Simulation summary

Crystal & Symmetry & Theory & Remark & Result \\
\hline
GeSb$_2$Sc$_2$Te$_7$ & P$\bar{3}$m1, trigonal & DFT-LDA & - & G$_{Hill}$ 21.09 GPa; VRH-averaged elastic modulus E 52.96 GPa; elastic modulus C$_{11}$ 79.50 GPa; elastic modulus C$_{12}$ 21.54 GPa; elastic modulus C$_{13}$ 19.98 GPa \\
Co$_2$RuV & P4/mmm, tetragonal & MACE-MPA-0 (machine-learned potential) & - & G$_{Hill}$ 122.4 GPa; VRH-averaged elastic modulus E 314.9 GPa; elastic modulus C$_{11}$ 341.6 GPa; elastic modulus C$_{12}$ 197.2 GPa; elastic modulus C$_{13}$ 189.8 GPa; elastic modulus C$_{33}$ 372.7 GPa \\
In3PAs2 & Imm2 & DFT (PBEsol) & - & G$_{Hill}$ 28.04 GPa; VRH-averaged elastic modulus E 72.58 GPa; VRH Poisson's ratio 0.294; Vickers hardness H$_V$ from an empirical formula 4.234 GPa; polycrystalline longitudinal elastic wave velocity v$_l$ 4.248 km/s; transverse elastic wave velocity in the polycrystal 2.293 km/s \\
BaGePtZn$_2$ & I4mm, tetragonal & PET-OMat-S (machine-learned potential) & - & G$_{Hill}$ 22.74 GPa; VRH-averaged elastic modulus E 60.67 GPa; elastic modulus C$_{11}$ 92.42 GPa; elastic modulus C$_{12}$ 29.65 GPa; elastic modulus C$_{13}$ 52.65 GPa; elastic modulus C$_{33}$ 101.7 GPa \\
As$_3$Ga$_8$P$_4$Sb & P3m1, trigonal & DFT (PBEsol) & - & G$_{Hill}$ 43.04 GPa; VRH-averaged elastic modulus E 107.6 GPa; elastic modulus C$_{11}$ 136.5 GPa; elastic modulus C$_{12}$ 46.69 GPa; elastic modulus C$_{13}$ 31.34 GPa; elastic modulus C$_{33}$ 154.7 GPa \\
Ga$_2$SbSe$_4$ & I4/m, tetragonal & PET-OMAD-S (machine-learned potential) & - & G$_{Hill}$ 19.27 GPa; VRH-averaged elastic modulus E 45.16 GPa; elastic modulus C$_{11}$ 51.68 GPa; elastic modulus C$_{12}$ -2.11 GPa; elastic modulus C$_{13}$ 8.88 GPa; elastic modulus C$_{33}$ 80.77 GPa \\
Ag5AuCu2 & I4/mmm & MACE-MPA-0 (machine-learned potential) & - & G$_{Hill}$ 30.72 GPa; VRH-averaged elastic modulus E 83.31 GPa; elastic modulus C$_{11}$ 153.2 GPa; elastic modulus C$_{12}$ 53.55 GPa; elastic modulus C$_{13}$ 83.64 GPa; elastic modulus C$_{33}$ 119.6 GPa \\
Al$_6$AsN$_5$ & P31m, trigonal & SevenNet-0+D3(BJ) (machine-learned potential) & - & G$_{Hill}$ 66.75 GPa; VRH-averaged elastic modulus E 176.8 GPa; elastic modulus C$_{11}$ 258.1 GPa; elastic modulus C$_{12}$ 133.9 GPa; elastic modulus C$_{13}$ 104.3 GPa; elastic modulus C$_{33}$ 308.4 GPa \\
CsAsTe2 & R3m & DFT (PBEsol) & - & G$_{Hill}$ 17.27 GPa; VRH-averaged elastic modulus E 43.78 GPa; elastic modulus C$_{11}$ 50.89 GPa; elastic modulus C$_{12}$ 18.34 GPa; elastic modulus C$_{13}$ 21.25 GPa \\
MgSc2Cu & P4/mmm & MACE-MPA-0 (machine-learned potential) & - & G$_{Hill}$ 29.77 GPa; VRH-averaged elastic modulus E 75.78 GPa; elastic modulus C$_{11}$ 95.61 GPa; elastic modulus C$_{12}$ 34.85 GPa; elastic modulus C$_{13}$ 46.12 GPa; elastic modulus C$_{33}$ 61.83 GPa \\
ordered Ge$_{0.3}$Si$_{0.7}$ & R3m, rhombohedral & Tersoff (force field) & - & G$_{Hill}$ 54.28 GPa; VRH-averaged elastic modulus E 135.8 GPa; elastic modulus C$_{11}$ 173.2 GPa; elastic modulus C$_{12}$ 54.83 GPa; elastic modulus C$_{13}$ 44.41 GPa; elastic modulus C$_{33}$ 182.3 GPa \\
O$_4$ScW & Cmmm, orthorhombic & MACE-MPA-0 (machine-learned potential) & doubtful: it relaxed to a cell whose proportions differ from the given one's by over 8% & G$_{Hill}$ 82.99 GPa; VRH-averaged elastic modulus E 216.6 GPa; VRH Poisson's ratio 0.305; polycrystalline longitudinal elastic wave velocity v$_l$ 6.700 km/s; transverse elastic wave velocity in the polycrystal 3.550 km/s; Θ$_D$ (elastic) 511.6 K \\
As$_4$BaNa$_4$Sr$_3$ & P$\bar{4}$3m, cubic & hybrid DFT (HSE06) & - & G$_{Hill}$ 15.92 GPa; VRH-averaged elastic modulus E 40.64 GPa; highest phonon frequency at q = 0 for the cell used in the calculation 185.8 1/cm; E$_{mix}$ (ref. NaSrAs and NaBaAs, both F$\bar{4}$3m) 4.604 meV/atom; VRH Poisson's ratio 0.277; polycrystalline longitudinal elastic wave velocity v$_l$ 3.885 km/s \\
Nb$_2$Ni$_3$Pt$_6$Sc & C2/m, monoclinic & SevenNet-l3i5 (machine-learned potential) & - & G$_{Hill}$ 55.16 GPa; VRH-averaged elastic modulus E 151.9 GPa; highest phonon frequency at q = 0 for the cell used in the calculation 240.5 1/cm; E$_{mix}$ (ref. ScPt$_2$Ni and NbPt$_2$Ni, both P4/mmm) -23.64 meV/atom; VRH Poisson's ratio 0.377; polycrystalline longitudinal elastic wave velocity v$_l$ 4.390 km/s \\
ordered CdCl$_{1.5}$Br$_{0.5}$ & Pmm2, orthorhombic & PET-OMat-S+D3(BJ) (machine-learned potential) & - & G$_{Hill}$ 8.32 GPa; VRH-averaged elastic modulus E 21.93 GPa; VRH Poisson's ratio 0.319 \\
MoPtNi2 & I-4m2 & SevenNet-0 (machine-learned potential) & doubtful: it relaxed to a cell whose proportions differ from the given one's by over 8% & G$_{Hill}$ 40.92 GPa; VRH-averaged elastic modulus E 115.3 GPa; elastic modulus C$_{11}$ 235.8 GPa; elastic modulus C$_{12}$ 191.2 GPa; elastic modulus C$_{13}$ 200.7 GPa; elastic modulus C$_{33}$ 258.2 GPa \\
CaLaLiS$_3$ & C2/m, monoclinic & PET-MAD-S 1.6 (machine-learned potential) & - & G$_{Hill}$ 21.09 GPa; VRH-averaged elastic modulus E 54.33 GPa; VRH Poisson's ratio 0.288; polycrystalline longitudinal elastic wave velocity v$_l$ 4.612 km/s; transverse elastic wave velocity in the polycrystal 2.515 km/s; Θ$_D$ (elastic) 291.9 K \\
Mo2RuNi & Cmmm & MACE-MPA-0 (machine-learned potential) & - & G$_{Hill}$ 92.41 GPa; VRH-averaged elastic modulus E 246.9 GPa; energy per atom referenced to the P4/mmm structure 36.44 meV/atom; VRH Poisson's ratio 0.336; polycrystalline longitudinal elastic wave velocity v$_l$ 5.998 km/s; transverse elastic wave velocity in the polycrystal 2.981 km/s \\
As$_2$In$_3$PTe$_3$Zn$_3$ & Cm, monoclinic & MACE-MPA-0+D3(BJ) (machine-learned potential) & - & G$_{Hill}$ 21.85 GPa; VRH-averaged elastic modulus E 58.26 GPa; highest phonon frequency at q = 0 for the cell used in the calculation 322.4 1/cm; E$_{mix}$ (ref. ZnInAsTe and ZnInPTe, both R3m) -5.037 meV/atom; VRH Poisson's ratio 0.333; polycrystalline longitudinal elastic wave velocity v$_l$ 4.001 km/s \\
Ba4Ga4Al3Si & I-42m & DFT (PBEsol) & - & G$_{Hill}$ 19.97 GPa; VRH-averaged elastic modulus E 48.32 GPa; highest phonon frequency at q = 0 for the cell used in the calculation 266.0 1/cm; VRH Poisson's ratio 0.210; polycrystalline longitudinal elastic wave velocity v$_l$ 3.342 km/s; transverse elastic wave velocity in the polycrystal 2.025 km/s \\
NiPd$_2$Ru$_5$ & I4/mmm, tetragonal & PET-OMat-S (machine-learned potential) & - & G$_{Hill}$ 115.2 GPa; VRH-averaged elastic modulus E 298.4 GPa; elastic modulus C$_{11}$ 362.0 GPa; elastic modulus C$_{12}$ 189.8 GPa; elastic modulus C$_{13}$ 185.3 GPa; elastic modulus C$_{33}$ 340.7 GPa \\
Cs$_2$S$_4$SrZn$_2$ & C2/m, monoclinic & DFT (PBEsol) & - & G$_{Hill}$ 17.70 GPa; VRH-averaged elastic modulus E 43.93 GPa; highest phonon frequency at q = 0 for the cell used in the calculation 315.5 1/cm; VRH Poisson's ratio 0.241; polycrystalline longitudinal elastic wave velocity v$_l$ 3.521 km/s; transverse elastic wave velocity in the polycrystal 2.058 km/s \\
Be$_3$Hg$_3$Se$_4$Te$_2$ & P3m1, trigonal & DFT (PBEsol) & - & G$_{Hill}$ 21.24 GPa; VRH-averaged elastic modulus E 56.40 GPa; elastic modulus C$_{11}$ 74.93 GPa; elastic modulus C$_{12}$ 36.11 GPa; elastic modulus C$_{13}$ 40.27 GPa; elastic modulus C$_{33}$ 119.5 GPa \\
Mo$_3$PtRh$_2$ & P3m1, trigonal & SevenNet-l3i5 (machine-learned potential) & - & G$_{Hill}$ 56.14 GPa; VRH-averaged elastic modulus E 156.3 GPa; elastic modulus C$_{11}$ 335.9 GPa; elastic modulus C$_{12}$ 193.7 GPa; elastic modulus C$_{13}$ 173.4 GPa; elastic modulus C$_{33}$ 419.4 GPa \\
CdHg$_2$In$_3$Sb$_3$Se$_3$ & Cm, monoclinic & DFT (PBEsol) & - & G$_{Hill}$ 17.39 GPa; VRH-averaged elastic modulus E 46.13 GPa; VRH Poisson's ratio 0.327; polycrystalline longitudinal elastic wave velocity v$_l$ 3.256 km/s; transverse elastic wave velocity in the polycrystal 1.653 km/s; Θ$_D$ (elastic) 174.2 K \\
Al$_3$V$_2$ & C2/m, monoclinic & SevenNet-l3i5 (machine-learned potential) & doubtful: it relaxed to a cell whose proportions differ from the given one's by over 8% & G$_{Hill}$ 46.05 GPa; VRH-averaged elastic modulus E 122.8 GPa; VRH Poisson's ratio 0.333; polycrystalline longitudinal elastic wave velocity v$_l$ 6.584 km/s; transverse elastic wave velocity in the polycrystal 3.292 km/s; Θ$_D$ (elastic) 453.1 K \\
K$_2$Na$_2$SSe & P4mm, tetragonal & DFT (PBEsol) & - & G$_{Hill}$ 13.13 GPa; VRH-averaged elastic modulus E 33.25 GPa; elastic modulus C$_{11}$ 44.80 GPa; elastic modulus C$_{12}$ 6.49 GPa; elastic modulus C$_{13}$ 17.82 GPa \\
AsIn$_6$P$_5$ & C222, orthorhombic & PET-MAD-S 1.6 (machine-learned potential) & - & G$_{Hill}$ 28.68 GPa; VRH-averaged elastic modulus E 74.69 GPa; VRH Poisson's ratio 0.302; Vickers hardness H$_V$ from an empirical formula 4.331 GPa; polycrystalline longitudinal elastic wave velocity v$_l$ 4.562 km/s; transverse elastic wave velocity in the polycrystal 2.429 km/s \\
HfPtSi & Pnma, orthorhombic & DFT (r2SCAN) & - & G$_{Hill}$ 111.5 GPa; VRH-averaged elastic modulus E 283.8 GPa; VRH Poisson's ratio 0.273; polycrystalline longitudinal elastic wave velocity v$_l$ 5.063 km/s; transverse elastic wave velocity in the polycrystal 2.829 km/s; Θ$_D$ (elastic) 372.4 K \\
Mo4W3Al & Pmmm & EAM (force field) & - & G$_{Hill}$ 107.5 GPa; VRH-averaged elastic modulus E 280.1 GPa; VRH Poisson's ratio 0.302; polycrystalline longitudinal elastic wave velocity v$_l$ 5.523 km/s; transverse elastic wave velocity in the polycrystal 2.939 km/s; Θ$_D$ (elastic) 387.6 K \\
IrPtAl4 & C2/m & MACE-MPA-0 (machine-learned potential) & - & G$_{Hill}$ 63.47 GPa; VRH-averaged elastic modulus E 170.2 GPa; VRH Poisson's ratio 0.340; polycrystalline longitudinal elastic wave velocity v$_l$ 5.285 km/s; transverse elastic wave velocity in the polycrystal 2.600 km/s; Θ$_D$ (elastic) 355.6 K \\
AgAl$_2$LiTe$_4$ & I$\bar{4}$, tetragonal & PET-OMAD-S (machine-learned potential) & - & G$_{Hill}$ 14.55 GPa; VRH-averaged elastic modulus E 38.61 GPa; elastic modulus C$_{11}$ 50.26 GPa; elastic modulus C$_{12}$ 29.46 GPa; elastic modulus C$_{13}$ 31.78 GPa; elastic modulus C$_{33}$ 48.39 GPa \\